At the DFT-PBEsol level, Mn<sub>2</sub>O<sub>6</sub>Pb(11-20) (space group P-31m) (film thickness 9.8 Å) (remark: not the ground state) shows a mean distance to the closest neighbouring atom of 1.821 Å, a film thickness measured between the outermost atomic centers of 9.678 Å and a minimum interatomic distance of 1.592 Å.